First-principles data

Within AM05, a neutral vacant Sn site in HfRhSn intermetallic [P-62c] (36-atom cell, from the pure elements) (remark: doubtful: it includes the strain energy of another functional's geometry) is found to have a defect formation energy of 3.31 eV.
A neutral vacant B site in lanthanum osmium boride LaOs2B2 [Fddd] (30-atom cell, from the pure elements) was studied in r2SCAN+SOC (remark: doubtful: it includes the strain energy of another functional's geometry), where its defect formation energy equals 3.41 eV.
A neutral Mg vacancy (site 2 of 3) in CaMg5Sc4 [P4/mmm] (40-atom cell, from the pure elements) was studied in r²SCAN, where its defect formation energy equals 1.58 eV.
A neutral Na-on-Zn antisite defect (site 2 of 3) in potassium sodium zinc oxide KNaZn3O4 [Cm] (27-atom cell, from the pure elements) was studied in SevenNet-l3i5 (machine-learned potential), where its defect formation energy equals 0.69 eV.
Within HSE06, neutral interstitial O in Al1 I1 O6 Ra1 [P312] (27-atom cell, from the pure elements) (remark: doubtful: it includes the strain energy of another functional's geometry) is found to have a defect formation energy of 3.21 eV.
Within HSE06, a neutral vacant Pd site (site 3 of 5) in HfPd14Al intermetallic [P4/mmm] (32-atom cell, from the pure elements) (remark: doubtful: it includes the strain energy of another functional's geometry) is found to have a defect formation energy of 1.59 eV.
A neutral vacant Ga site (6-fold site) in Y3Cu2Ga7 intermetallic [R-3m] (48-atom cell, from the pure elements) was studied in r²SCAN, where its defect formation energy equals 1.40 eV.
Within MACE-MPA-0 (machine-learned potential), a neutral vacant Pd site (site 1 of 4) in Nb2VPd9 intermetallic [P4/mmm] (24-atom cell, from the pure elements) is found to have a defect formation energy of 2.07 eV.
Within r2SCAN+SOC, a neutral vacant Nb site (site 3 of 4) in Nb7Mo intermetallic [P4/mmm] (32-atom cell, Nb-rich) (remark: doubtful: it includes the strain energy of another functional's geometry) is found to have a defect formation energy of 2.93 eV.
A neutral O interstitial in MgCd2S2Te [P3m1] (24-atom cell, from the pure elements) was studied in SevenNet-l3i5 (machine-learned potential), where its defect formation energy equals -0.69 eV.
Within r²SCAN, the neutral C interstitial in MnFeCoNi intermetallic [I-4m2] (32-atom cell, from the pure elements) (remark: doubtful: it includes the strain energy of another functional's geometry) is found to have a defect formation energy of 1.41 eV.
Within HSE06, a neutral Mg-on-Zn antisite (site 1 of 3) in MgZn3S2Te2 [Pm] (32-atom cell, from the pure elements) (remark: doubtful: it includes the strain energy of another functional's geometry) is found to have a defect formation energy of -0.83 eV.
Within PBEsol, a neutral Zn vacancy (5-fold site) in BaPtZn3 [I4mm] (25-atom cell, from the pure elements) is found to have a defect formation energy of 0.47 eV.
Within HSE06, a neutral vacant Nb site (17-fold site) in B1 Ge3 Nb5 [P6_3/mcm] (36-atom cell, from the pure elements) (remark: doubtful: it includes the strain energy of another functional's geometry) is found to have a defect formation energy of 3.04 eV.
Within BLYP, a neutral Nb-on-Ta antisite defect in TaNbSn intermetallic [I4mm] (27-atom cell, from the pure elements) (remark: doubtful: it includes the strain energy of another functional's geometry) is found to have a defect formation energy of -0.21 eV.
A neutral vacant O site (site 2 of 4) in Lu2Si2O7 (lutetium pyrosilicate) [P4_12_12] (44-atom cell, from the pure elements) was studied in SevenNet-0+D3(BJ) (machine-learned potential), where its defect formation energy equals 6.86 eV.
A neutral Sb-on-Ga antisite (next to 2 As and 2 Sb) in In2Ga2As3Sb [Pmm2] (32-atom cell, from the pure elements) was studied in PET-OMat-S+D3(BJ) (machine-learned potential), where its defect formation energy equals 1.44 eV.
Neutral interstitial Al in copper aluminum germanide CuAlGe [F-43m] (24-atom cell, from the pure elements) was studied in optB86b-vdW (remark: doubtful: it includes the strain energy of another functional's geometry), where its defect formation energy equals 2.15 eV.
Within BLYP, the neutral H interstitial in aluminum hafnium zirconium carbide Al4Hf2ZrC6 [R-3m] (52-atom cell, from the pure elements) (remark: doubtful: it includes the strain energy of another functional's geometry) is found to have a defect formation energy of 0.31 eV.
Within PBEsol, a neutral H interstitial in CdHg5Te6 [P1] (24-atom cell, from the pure elements) is found to have a defect formation energy of 1.15 eV.
Within HSE06, a neutral vacant Al site (5-fold site) in ordered SrPt2Ga0.5Al1.5 [P-4m2] (30-atom cell, from the pure elements) (remark: doubtful: it includes the strain energy of another functional's geometry) is found to have a defect formation energy of 2.25 eV.
Within r2SCAN+D3(BJ)-ATM, a neutral Zr-on-Ti antisite (site 1 of 3) in ZrTi3NbN5 [R3m] (40-atom cell, from the pure elements) (remark: doubtful: it includes the strain energy of another functional's geometry) is found to have a defect formation energy of 0.05 eV.
A neutral Pt-on-Rh antisite defect in RhPtPdSn intermetallic [Pmmm] (32-atom cell, from the pure elements) was studied in PBEsol, where its defect formation energy equals -0.29 eV.
A neutral vacant N site (site 6 of 7) in Al5 As1 Ga3 N7 [Cm] (32-atom cell, from the pure elements) was studied in PET-OMat-S (machine-learned potential), where its defect formation energy equals 3.98 eV.
Within rev-vdW-DF2, neutral interstitial Sn in tin platinum sulfide Sn3Pt2S10 [P-3m1] (45-atom cell, from the pure elements) (remark: doubtful: the cells may differ in a second way, such as a distortion that only some of them made, so their differences needn't come from the stated change) is found to have a defect formation energy of 0.69 eV.
A neutral vacant Se site (next to 2 Sb and 1 Ti) in a sheet of Sb1 Se4 Ti1 (36-atom cell, from the pure elements) was studied in r²SCAN, where its defect formation energy equals 0.36 eV.
A neutral vacant O site (2-fold site) in ZnSiO3 (zinc metasilicate) [R32] (40-atom cell, from the pure elements) was studied in PBEsol, where its defect formation energy equals 6.04 eV.
A neutral vacant Ti site (site 3 of 3) in niobium titanium oxide NbTi3O8 [Pmm2] (24-atom cell, from the pure elements) was studied in r²SCAN, where its defect formation energy equals 10.88 eV.
A neutral Fe-on-Ga antisite in FeCo5Ga2 [I4/mmm] (32-atom cell, from the pure elements) was studied in SevenNet-l3i5 (machine-learned potential), where its defect formation energy equals 0.22 eV.
The neutral N interstitial in calcium copper aluminum germanide Ca2Cu3AlGe4 [P-4m2] (30-atom cell, from the pure elements) was studied in r²SCAN, where its defect formation energy equals 1.06 eV.
Within r²SCAN, the neutral He interstitial in aluminate sodalite Cd4Al6O12S (46-atom cell, from the pure elements) is found to have a defect formation energy of 0.35 eV.
Within PBEsol, a neutral vacant vanadium site in niobium vanadium nitride Nb4VN5 [P-6m2] (40-atom cell, from the pure elements) is found to have a defect formation energy of 4.21 eV.